Computed values

With PET-MAD-S 1.6 (machine-learned potential), we obtain for rhombohedral LiK2BiCl6 [R3, no. 146] (remark: doubtful; without LO-TO splitting) a top optical phonon of 272 cm⁻¹.
Calculations on cubic TaWNbRu [F-43m, no. 216] with DFT (PBEsol) (remark: without LO-TO splitting) yield a top optical phonon of 247 cm⁻¹.
Calculations on Ga8PAs5Sb2 [R3m] with DFT (PBEsol) (remark: without LO-TO splitting) yield a top optical phonon of 347 cm⁻¹.
With HSE06 hybrid DFT, we obtain for rhombohedral Hf3Te2Se [R32, no. 155] (remark: without LO-TO splitting) a top optical phonon of 203 cm⁻¹.